CSi4 [No. 12], (110)-oriented surface, 7.1 Å film; PBE (remark: doubtful); density of states within about 0.2 eV of the Fermi level: 0.181 states/eV per atom
Pt3Sc2Si2, film with its surfaces parallel to the (010) planes, about 9 Å thick, with Zr for the outermost Sc; PBEsol; density of states within about 0.2 eV of the Fermi level: 0.371 states/eV per atom
ReNbSi [No. 189], (10-10)-oriented surface, 6.0 Å film; PBE; density of states within about 0.2 eV of the Fermi level: 1.015 states/eV per atom
PtPI [No. 156], 2D form, 4 layers; PW91; density of states within about 0.2 eV of the Fermi level: 0.374 states/eV per atom
hcp hafnium, (11-20)-oriented surface, 9.6 Å film; PBE (remark: doubtful); density of states within about 0.2 eV of the Fermi level: 0.768 states/eV per atom
PdPtGeSi [No. 31], (100)-oriented surface, 7.1 Å film; PW91; density of states within about 0.2 eV of the Fermi level: 0.394 states/eV per atom
MoW2GeSi5 [No. 8], (010)-oriented surface, 9.1 Å film; PBEsol; density of states within about 0.2 eV of the Fermi level: 0.532 states/eV per atom
CoVSi [No. 62], (100)-oriented surface, 11.8 Å film; MS2; density of states within about 0.2 eV of the Fermi level: 0.578 states/eV per atom
Sn2AgLi2, film with its surfaces parallel to the (001) planes, about 10 Å thick (on the ordered crystal's own axes), with Cd for the outermost Li; LDA (remark: doubtful); density of states within about 0.2 eV of the Fermi level: 0.532 states/eV per atom
fcc gold, (111)-oriented surface, 11.8 Å film; PBEsol; density of states within about 0.2 eV of the Fermi level: 0.301 states/eV per atom
CuNiCo [No. 156]; PBEsol; density of states within about 0.2 eV of the Fermi level: 1.059 states/eV per atom; mean Fermi velocity: 3.021 10⁵ m/s; spin polarisation near the Fermi level: -66.82 %; largest spin moment on one atom: 1.570 μB
Ni2CeSiGe [No. 107]; optB86b-vdW (remark: doubtful); density of states within about 0.2 eV of the Fermi level: 1.395 states/eV per atom